First-principles data

Crystal & Case & Theory & Shortest C-Rh bond length between adsorbate and surface [Å] \\
\hline
phenol adsorbed on bare Rh(111) & molecular adsorption, coverage 1.01 nm⁻² & vdW-DF2 & 2.29 \\